[r2SCAN+SOC] ordered Ba0.5Ca0.5ZnIn (P-3m1): formation energy = -0.47 eV per atom
[SevenNet-0 (machine-learned potential)] HfNiRhIn (F-43m): formation energy = -0.61 eV per atom
[BEEF-vdW] Ca2SrSn2O7 (I4/mmm): formation energy = -2.35 eV per atom
[BEEF-vdW] Al5NAs4 (R3m): formation energy = -0.40 eV per atom
[PET-OMAD-S (machine-learned potential)] ZrGe2 (zirconium digermanide) (Fddd): formation energy = -0.64 eV per atom
[SevenNet-l3i5 (machine-learned potential)] CsLaCdTe3 (Cmcm): formation energy = -1.19 eV per atom
[OFR2] MgBi4O8 (P-1) (remark: doubtful: it includes the strain energy of another functional's geometry): formation energy = -1.34 eV per atom
[hybrid DFT (HSE06)] B4N3P (Cm) (remark: doubtful: it includes the strain energy of another functional's geometry): formation energy = -0.66 eV per atom
[optB88-vdW] V4AlC2P (P-6m2): formation energy = -0.66 eV per atom
[DFT (r2SCAN)] PdLiIn2 (Fm-3m): formation energy = -0.52 eV per atom
[DFT (r2SCAN)] Sc3RhGa2 (P4/mmm): formation energy = -0.81 eV per atom
[DFT (LDA)] Ba2ZrPdO6 (Fm-3m) (remark: doubtful: it includes the strain energy of another functional's geometry): formation energy = -2.74 eV per atom
[DFT (r2SCAN)] Y2CoRu3P4 (C222): formation energy = -1.08 eV per atom
[rVV10] Mo4SSe7 (P3m1): formation energy = -0.41 eV per atom
[PET-OMat-S (machine-learned potential)] Ir2FeNi (I-4m2): formation energy = -0.05 eV per atom
[DFT (r2SCAN)] CdAsS2Br (C2/m): formation energy = -0.56 eV per atom
[DFT (LDA)] TaNbF8 (Cmmm): formation energy = -3.23 eV per atom
[hybrid DFT (HSE06)] Sn5S2Se2Te (R3m): formation energy = -0.34 eV per atom
[SevenNet-0 (machine-learned potential)] RbGaTe2 (I4/mcm): formation energy = -0.72 eV per atom
[vdW-DF-cx] Na3AgO2 (Ibam): formation energy = -1.16 eV per atom
[hybrid DFT (HSE06)] Ge3Si2C (I-4m2) (remark: doubtful: it includes the strain energy of another functional's geometry): formation energy = 0.41 eV per atom
[optB88-vdW] MoCuAl (Imma) (remark: doubtful: it includes the strain energy of another functional's geometry): formation energy = -0.12 eV per atom
[DFT (r2SCAN)] Ge4AsP3 (I4mm): formation energy = 0.09 eV per atom
[HSE06+D3(BJ)] Zr3SeS2H3Cl3 (Cm): formation energy = -1.55 eV per atom